{"formula": "gadolinium(10-11) surface", "sg": "#166", "xc": "DFT-r2SCAN", "work function [eV]": 3.18, "experiment": "Gd (hcp, P63/mmc): work function 3.1 eV"}
{"formula": "MoSi8As7S8", "sg": "#1", "xc": "r2SCAN+rVV10", "volume [Å³ per atom]": 22.0}
{"formula": "beta-MoNi4(231) surface", "case": "no spin", "xc": "DFT-r2SCAN", "surface energy [J/m²]": 2.74}
{"formula": "manganese selenite", "sg": "#62", "xc": "r2SCANh", "largest atomic moment [μB]": 4.26, "magnetisation [T]": 0.00, "lead of parallel spins over the best other order [meV per magnetic atom]": -18, "experiment": "ordered moment 4.64 μB (perovskite, for Mn, 2.6 K, neutron powder diffraction)"}